| Formula | Symmetry | System | Theory | Remark | Highest zone-center phonon [cm-1] |
|---|---|---|---|---|---|
| BaCaAu2Bi2 | P-3m1 | at the lattice parameters of BaCaAu2Sb2 | HSE06 | without LO-TO splitting | 190 |
| PtCu | Pm-3m | - | PET-OMat-S (machine-learned potential) | without LO-TO splitting | 203 |
| SrPdAs | P63/mmc | at the lattice parameters of SrPdP | optB88-vdW | without LO-TO splitting | 269 |
| Hf2MgN | Cmcm | - | PET-OMat-S (machine-learned potential) | without LO-TO splitting | 530 |